DFT results

Compound, Method, Remark, Hopping diffusion barrier E_hop along the lowest-barrier direction [eV], Activation energy for adatom exchange with a surface atom [eV]
isolated tantalum adatom on the (100) surface of copper subjected to 3% tensile biaxial strain, DFT-PBEsol, "not checked against measurements; the adatom is metastable, as it's lower once it enters or rearranges the surface; functionals disagree on its spin", 0.821, 0.218